We ran SevenNet-l3i5 (machine-learned potential) on a neutral Se vacancy (next to 2 Mn and 2 V) in VMn2Se3 in Pm (24-atom cell, from the pure elements) (remark: doubtful: it includes the strain energy of another functional's geometry) and found that its energy of formation is 3.77 eV.
We ran hybrid DFT (HSE06) on a neutral Ni vacancy (next to 6 Cu, 2 Ni and 4 Sn) in Ni3Cu3Sn2 in Pmmm (32-atom cell) and found that its density of states within about 0.4 eV of the Fermi energy is 0.337 states/eV per atom.
We ran r²SCAN+D3(BJ) on a neutral S vacancy (site 2 of 5) in Ti2Pt3S5Se5 in P3m1 (45-atom cell, from the pure elements) and found that its energy of formation is 2.04 eV.
When rhombohedral Pt3Te8(0001) surface in R-3 (7.2 Å thick layer) is calculated with DFT (r2SCAN), the average distance from each atom to its closest neighbor is 2.633 Å, the z_max − z_min of the slab's atomic positions is 5.636 Å and the smallest interatomic separation is 2.596 Å.
When a P_Sb center in permingeatite (Cu3SbSe4) (substitution level 1/4) is calculated with DFT (r2SCAN), the a-axis lattice constant is 5.619 Å, the c-axis length is 11.19 Å, the ⟨d_NN⟩ (dopant site, 4-fold coordination) is 2.329 Å and the change in average atomic volume is -2.439 %.
We ran DFT (PBEsol) on Pt3Pd2Zn4 in P-3m1 and found that its K_0 is 192 GPa.
When cubic AlCo2Ru in Fm-3m is calculated with DFT (r2SCAN), the elastic Debye temperature θ_D is 505.3 K.
When orthorhombic InPd4Sb3 in Imm2 is calculated with rMS-RPBEl, the density of states within about 0.2 eV of the Fermi energy is 0.443 states/eV per atom.
When a neutral V_Pt center (next to 4 Pt and 8 Zn) in tetragonal AuPt3Zn2 in P4/mmm (supercell size: 24 atoms) is calculated with optPBE-vdW, the density of states within about 0.4 eV of the Fermi energy is 0.336 states/eV per atom.
We ran PET-MAD-S 1.6+D3(BJ) (machine-learned potential) on PdP2S6 in C2 and found that its lowest zone-center optical phonon frequency (negative if imaginary) is 106.4 1/cm.
We ran hybrid DFT (HSE06) on the (11-20) surface of SrHOCl in P63mc (4.1 Å film) and found that its surface energy is 0.41 J m⁻².
When triclinic Cu2HfSSe2 in P-1 is calculated with DFT (r2SCAN), the calculated largest energy gap near the Fermi level is 0.821 eV and the calculated energy of the lowest unoccupied state relative to the highest occupied state is 0.821 eV.